Task: estimate the PBEsol result for the (010) surface plane of BaSrCdAs2 (Cmc21) (8.7 Å thin film).
Answer: electron affinity 2.02 eV

Task: estimate the HSE06 result for the (010) surface plane of CaO2 (Pna21) (3.6 Å thin film).
Answer: ionization potential 6.31 eV

Task: estimate the r2SCAN result for a neutral titanium-site vacancy (site 1 of 2) in Ti4InGeC2 (P-6m2) (calculated in a cell of 32 atoms) (remark: doubtful: the average over energy may be far from the value at the Fermi level itself, and can even change the other way).
Answer: density of states within about 0.4 eV of the Fermi level 0.393 states/eV per atom

Q: What does PBEsol give for nickel at the rhodium position in Rh2PdSb (I4/mmm) (substituted fraction x = 1/16)?
A: The density of states within about 0.4 eV of the Fermi level is 0.914 states/eV per atom.

Q: What does LDA give for ScMoC2 (P63/mmc)?
A: The density of states within about 0.2 eV of the Fermi level is 0.642 states/eV per atom.

Task: estimate the HISS result for YTlGeBr6 (P312).
Answer: computed widest gap near the Fermi level 4.462 eV and computed gap between filled and empty levels 4.462 eV

Q: What does LDA give for Hf4RhPd (Cmmm)?
A: The density of states within about 0.2 eV of the Fermi level is 0.639 states/eV per atom.

Task: estimate the OFR2 result for a neutral tungsten-site vacancy in W3Ag (Pm-3m) (calculated in a cell of 32 atoms).
Answer: density of states within about 0.4 eV of the Fermi level 0.641 states/eV per atom

Task: estimate the r2SCAN result for VPt2Si3 (P-4m2).
Answer: volume 16.0 Å³ per atom

Task: estimate the PBEsol+DMFT result for the (001) surface plane of RuN2 (Pnnm) (5.3 Å thin film).
Answer: largest lasting moment of a d shell in the paramagnet 0.091 μB and largest instantaneous moment of a d shell 1.464 μB

Task: estimate the N12 result for the (100) surface plane of Ag2Sn3Se8 (C2/m) (12.5 Å thin film).
Answer: work function 5.41 eV

Task: estimate the r2SCAN result for vanadium at the tantalum position (site 1 of 2) in HfTa3C4 (I4/mmm) (substituted fraction x = 1/12).
Answer: density of states within about 0.4 eV of the Fermi level 0.291 states/eV per atom